| Formula | Symmetry | Functional | Result |
|---|---|---|---|
| Cu2CdSiSe3S | Cm | r2SCAN | root mean square displacement (RMSD) of S along the crystallographic a axis at 298 K 0.095 Å; rms displacement of S along the b axis at 298 K 0.104 Å; u_rms,∥c(S, 298 K) 0.089 Å |
| Mn(OH)Cl | Pnma | r²SCAN+U+rVV10 | root mean square displacement (RMSD) of H along the crystallographic a axis at 298 K 0.220 Å; rms displacement of H along the b axis at 298 K 0.228 Å; u_rms,∥c(H, 298 K) 0.138 Å; root mean square displacement (RMSD) of Cl along the crystallographic a axis at 298 K 0.121 Å; rms displacement of Cl along the b axis at 298 K 0.121 Å; u_rms,∥c(Cl, 298 K) 0.125 Å |
| LaO(O2) | Cmcm | r2SCAN | root mean square displacement (RMSD) of La along the crystallographic a axis at 298 K 0.071 Å; rms displacement of La along the b axis at 298 K 0.081 Å; u_rms,∥c(La, 298 K) 0.072 Å; root mean square displacement (RMSD) of O along the crystallographic a axis at 298 K 0.110 Å; rms displacement of O along the b axis at 298 K 0.113 Å; u_rms,∥c(O, 298 K) 0.096 Å |
| AlCdCl₄ | P-1 | r²SCAN+rVV10 | root mean square displacement (RMSD) of Cd along the crystallographic a axis at 298 K 0.221 Å; rms displacement of Cd along the b axis at 298 K 0.216 Å; u_rms,∥c(Cd, 298 K) 0.165 Å; root mean square displacement (RMSD) of Al along the crystallographic a axis at 298 K 0.156 Å; rms displacement of Al along the b axis at 298 K 0.156 Å; u_rms,∥c(Al, 298 K) 0.167 Å |
| CaAu₂S₄O₁₆ | C2/m | r2SCAN | root mean square displacement (RMSD) of Ca along the crystallographic a axis at 298 K 0.110 Å; rms displacement of Ca along the b axis at 298 K 0.105 Å; u_rms,∥c(Ca, 298 K) 0.110 Å; root mean square displacement (RMSD) of Au along the crystallographic a axis at 298 K 0.104 Å; rms displacement of Au along the b axis at 298 K 0.084 Å; u_rms,∥c(Au, 298 K) 0.105 Å |
| FeGeOS | Pca21 | r2SCAN | root mean square displacement (RMSD) of O along the crystallographic a axis at 298 K 0.156 Å; rms displacement of O along the b axis at 298 K 0.107 Å; u_rms,∥c(O, 298 K) 0.107 Å; root mean square displacement (RMSD) of S along the crystallographic a axis at 298 K 0.123 Å; rms displacement of S along the b axis at 298 K 0.112 Å; u_rms,∥c(S, 298 K) 0.122 Å |
| NiCo2SiO4 | Cm | r²SCAN+U | root mean square displacement (RMSD) of Ni along the crystallographic a axis at 298 K 0.098 Å; rms displacement of Ni along the b axis at 298 K 0.074 Å; u_rms,∥c(Ni, 298 K) 0.093 Å; root mean square displacement (RMSD) of Co along the crystallographic a axis at 298 K 0.091 Å; rms displacement of Co along the b axis at 298 K 0.086 Å; u_rms,∥c(Co, 298 K) 0.086 Å |
| Al₅As₃Se₃ | Pmm2 | r2SCAN | root mean square displacement (RMSD) of Al along the crystallographic a axis at 298 K 0.097 Å; rms displacement of Al along the b axis at 298 K 0.095 Å; u_rms,∥c(Al, 298 K) 0.099 Å; root mean square displacement (RMSD) of As along the crystallographic a axis at 298 K 0.089 Å; rms displacement of As along the b axis at 298 K 0.089 Å; u_rms,∥c(As, 298 K) 0.090 Å |